Calculated properties

r²SCAN+rVV10 predicts that the reaction O-H* + butanal → O-(butanal·H)* on hydroxylated monoclinic ZrO2(-111), with 4.5 bridging OH per nm² (1.33 nm² cell) (remark: not checked against measurements) has a reaction energy to the adsorbed products, relative to the separated reactants of -0.67 eV.